{"formula": "(111) surface of germanium with one H atop every top-layer Ge atom", "case": "etch step (*Ge)SiBr3 + Br(g) → *Ge• + SiBr4(g) (Br• breaking the last Si-Ge back bond, from the Si side), A = 1.25 nm² per surface cell", "xc": "rev-vdW-DF2//r2SCAN+rVV10", "remark": "not checked against measurements; its electronic state is in doubt", "desorption energy of the gaseous product [eV]": 0.31}
{"formula": "β-Si3N4(10-10) with surface group densities of 4.5 nm⁻² for NH2 and 4.5 nm⁻² for NH", "case": "etch step (*N)3SiF + HF(g) + NH3(g) → (*N)2SiF2 + *NH + NH3(g) (HF breaking the Si-N back bond, with NH3 as the proton's relay), 1.32 nm² slab model", "xc": "HSE06-D3(BJ)//r2SCAN+rVV10 with a CCSD(T) cluster correction", "remark": "not checked against measurements; a better way to the gas may need less", "desorption energy of the gaseous product [eV]": 0.45}
{"formula": "α-cristobalite SiO2(101) with 4.9 single silanols per nm²", "case": "etch step (*O)SnF3 + H2O(g) → *OH + SnF3(OH)(g) (H2O breaking the last Sn-O back bond; once the site has reacted with 2 HF; Sn in place of the reacting Si atom; the site also has a dative bond to *OH), 1.63 nm² cell", "xc": "HSE06-D3(BJ)//r2SCAN+rVV10 with a ωB97M-V cluster correction", "remark": "not checked against measurements; a better way to the gas may need less; other bonds change too", "desorption energy of the gaseous product [eV]": 1.74}